fergusonite samarium niobate by r2SCAN meta-GGA (remark: 4f levels left out) → convex hull distance ΔE_hull 0.0 meV atom⁻¹, density 6.57 g cm⁻³
hexagonal barium cobalt orthosilicate (space group No. 173) by r2SCAN+U → convex hull distance ΔE_hull 17 meV atom⁻¹, density 4.58 g cm⁻³
orthorhombic beryllium metaphosphate (space group No. 20) by r2SCAN meta-GGA → convex hull distance ΔE_hull 11 meV atom⁻¹, energy of cohesion 5.56 eV atom⁻¹, density 2.43 g cm⁻³
CdI2-type VCl2 (space group P-3m1) by r2SCAN+U+rVV10 → convex hull distance ΔE_hull 0.0 meV atom⁻¹, density 3.13 g cm⁻³; vs experiment: density 3.09 g/cm³ (293 K)